DFT results

[DD-RSH-CAM] Al₇BN₈ in Cm, Ta substituting for Al (Ta(Al)), alloy with ordered site occupancy, 4b crystallographic site with 4 adjacent nitrogen atoms, 1.90 Å away on average (remark: a further charge may be stable): highest stable charge state = 2 e
[optB88-vdW//rev-vdW-DF2] an adlayer of atomic N on Si-terminated CoSi2(111), 1.12 nm² cell (remark: not checked against measurements; the surface itself rearranges; lies above a mixture of thinner and denser layers in rev-vdW-DF2; may be far too high, as forms that rebuild the surface were set aside): average formation energy per adsorbate at a coverage of 8.1 nm⁻², relative to gas-phase N₂ = -0.06 eV, average formation energy per adsorbate at a coverage of 9.9 nm⁻², relative to gas-phase N₂ = -0.32 eV
[PBEsol ΔSCF on r2SCAN+rVV10 geometries] hydroxylated α-quartz SiO₂(0001) (9.7 geminal OH/nm²), N atom (in C8H26N4Sn; bonded to H, 2 C and Sn) of reacted Sn(NMe2)4 (turned into C8H26N4Sn (with H2 from the slab, on O)), adsorption density 0.70 nm⁻² (remark: its lab check passed, but had no case like this; other products may be lower): N 1s core-level binding energy (CLBE, from the surface's pre-adsorption vacuum level, aligned to one measured peak) = 406.27 eV
[rev-vdW-DF2] Sb adatom on free-standing monolayer 2H-MoTe₂ (remark: such values missed their lab check): charge-state transition level (+/0) referenced to the VBM = 0.09 eV, charge-state transition level (+/0) under the CBM = 1.02 eV, (+1/0) charge transition level relative to the vacuum level = -4.99 eV, charge-state transition level (0/-) referenced to the VBM = 1.01 eV, charge-state transition level (0/-) under the CBM = 0.10 eV, (0/-1) charge transition level relative to the vacuum level = -4.07 eV
[optB88-vdW//rev-vdW-DF2] Ta₅N₆ in P6₃/mcm (remark: not checked against measurements): formation energy per atom = -1.30 eV/atom
[ωB97M-V//PBE0-D3(BJ)] gas-phase reaction MgCp2(thf) → MgCp2 + THF, thf: tetrahydrofuran (remark: not checked against measurements): BDE at 298 K = 33.4 kJ/mol, ΔG (298 K, 1 bar) = -11 kJ/mol, ΔG (500 K, 1 bar) = -44 kJ/mol, ΔG (700 K, 1 bar) = -77 kJ/mol
[rev-vdW-DF2] SiClN(C(CH3)(NCH3))(CH3) adsorbed on Ni/Si-terminated NiSi(010) (axes b < a < c) (remark: some starts fell apart, so it may be short-lived): N–Si bond distance in the adsorbate = 1.76 angstrom, Si–Cl bond distance in the adsorbate = 2.12 angstrom
[transition-state theory on RPBE//r2SCAN+rVV10] chlorinated m-HfO₂(-111), terminal Cl 2.3 nm⁻², bridging Cl 6.9 nm⁻², etch step *HfCl2 + HCl(g) → *HfCl2-Cl + H (on 1 O) (HCl splitting its H-Cl bond), at a site where one Hf atom starts bonded to O at 1.98, O at 2.03, O at 2.06, O at 2.17, O at 2.31, Cl at 2.42, Cl at 2.73 Å, 1.31 nm² cell (remark: not checked against measurements; includes the strain of a crowded layer): log10 of the gas-surface reaction rate per open site in s⁻¹ at 1 Torr and 25 °C, gas phase as the initial state = -48.9, log10 of the gas-surface reaction rate per open site in s⁻¹ at 1 Torr and 250 °C, gas phase as the initial state = -27.0, log10 of the gas-surface reaction rate per open site in s⁻¹ at 1 Torr and 600 °C, gas phase as the initial state = -15.3
[r2SCAN on PBEsol geometries] Al₃Ta in I4/mmm, site-exchange disorder, D0_22 phase, LRO parameter η = 0.00, 1 = fully ordered, 0 = fully disordered (remark: a cell changed shape, which a film might not allow): estimated relative weight of Ta states in the Fermi-level PDOS = 79 %, estimated relative weight of Al states in the Fermi-level PDOS = 22 %
[rev-vdW-DF2] SiH₂I₂* dissociation to SiH₂I* + I* on the CoSi(100) surface exposing both Co and Si (remark: it probably has a faster way to split): I–Si distance in the transition state, breaking bond = 3.36 angstrom, ν_imag of the transition state (magnitude, slab frozen) = 32 1/cm, net charge on the adsorbate at the saddle point (Bader partitioning) = -0.20 e, E_ZPE(TS) − E_ZPE(IS) = 0.00 eV
[CCSD(T)//ωB97X-D3(BJ)] gas-phase dissociative ionization e⁻ + Pd(allyl)H → Pd(allyl) + H⁺ + 2 e⁻ (remark: not checked against measurements): thermochemical reaction threshold ΔE(0 K) = 16.48 eV
[rev-vdW-DF2//r2SCAN+rVV10] bare Ru(0001), reaction HfCp(OMe)3 → C8H13HfO3* + H* (by C-H scission; HfCp(OMe)3 = (cyclopentadienyl)trimethoxohafnium) at a full inhibitor layer of aniline (bound by aniline → C6H6N* + ½ H2; 1.9 per nm²), less one molecule per cell,, 1.57 nm² cell (remark: not checked against measurements): transition-state energy relative to the separated reactants = -1.03 eV, energy barrier with respect to the adsorbed state = 0.34 eV, E_TS(inhibited) − E_TS(uninhibited), each at its best site = 0.81 eV, reaction energy from the separated reactants to the adsorbed products = -2.07 eV